According to r2SCAN+rVV10, MgSnF6 [R-3] has a hole effective mass in the lightest direction of 9.16 mₑ, a maximum eigenvalue of the hole effective-mass tensor of 10.91 mₑ, a magnitude of the exchange splitting of the valence band edge of 0.00 eV and a separation ΔE between the top valence band and the next lower band at the hole band edge of 0.09 eV.
At the DFT-r2SCAN level, BaLaZr$_3$Ru$_2$SnSe [P4/nmm] shows a bulk modulus K of 76 GPa.
According to DFT-r2SCAN, the (10$\bar{1}$0) Sc$_9$Zr$_4$Re$_{23}$ surface [P31m] has a γ$_{surf}$ of 2.74 J m-2.
At the DFT-r2SCAN level, Ti2AgO [P-3m1] shows a bulk modulus K of 153 GPa.
At the DFT-r2SCAN level, Ac6AsS5 [P4/mmm] shows a volume per atom of 29.2 Å³/atom.
According to DFT-r2SCAN, LiGeS [R-3m] has a bulk modulus K of 44 GPa.
At the DFT-r2SCAN level, the (103) MgNiIr$_5$CdB$_2$ surface [P2/m] (no spin) shows a γ$_{surf}$ of 2.13 J m-2.
According to DFT-r2SCAN, Li2CoN [P-3m1] has a ΔH$_f$ of -0.38 eV per atom.
According to r2SCAN+U, PtTi4O10 [I41/a] has a ΔH$_f$ of -2.71 eV per atom.
At the DFT-r2SCAN level, ThB$_2$C [R$\bar{3}$m] shows a volumetric mass density of 8.89 g/cm^3, a ΔE vs. competing phases of -6 meV per atom, an atomization energy per atom of 7.08 eV per atom and a density of states at the Fermi level of 0.17 per eV per atom.
At the the study of a defect (r2SCAN, against HSE06's band edges, with one trapped carrier's self-interaction removed) level, K vacancy in KPdNb3O9 [Pnc2] shows a defect formation energy at mid-gap under the most favorable growth conditions of 0.63 eV.
According to r2SCAN+rVV10, Cs2CaF4 [I4/mmm] has a ΔH$_f$ of -3.55 eV per atom.
At the HSEsol level, MgAg7BeIn23As16Se16 [P1] shows a volumetric mass density of 5.64 g/cm^3 and a ΔE vs. competing phases of 23 meV per atom.
At the r2SCAN+rVV10 level, RbY$_7$Te$_{20}$ [Cm] shows a volumetric mass density of 6.14 g/cm^3, a ΔE vs. competing phases of 18 meV per atom, an atomization energy per atom of 4.05 eV per atom and a density of states at the Fermi level of 0.13 per eV per atom.
At the HSE06+D3 level, chalcopyrite GaAlP$_2$ shows a ΔH$_f$ of -0.59 eV per atom.
At the DFT-r2SCAN level, ZrW$_2$O$_6$ [P2$_1$/c] shows a ΔH$_f$ of -2.61 eV per atom.